When Cd5S3Te2 (I-4m2) (-1.5% uniaxial strain along [001]) is calculated with PBEsol (remark: without LO-TO splitting), the top optical phonon is 270 cm-1.